pristine W(110), full inhibitor layer of dichlorodimethylsilane (bound by SiMe2Cl2 → SiC2H6* + 2 Cl*), 1.48 nm² supercell, coverage of 2.0 molecules/nm² by r²SCAN+rVV10 (remark: its electronic state is in doubt) -> average Si-W bond length to the surface 2.66 Å, average C-W bond length to the surface 2.61 Å, mean Bader charge of the largest adsorbed fragment of a molecule -0.17 e, Δμ$_{z}$ of the cell relative to the uninhibited surface, with z along the outward normal and positive meaning positive end outward 0.78 e Å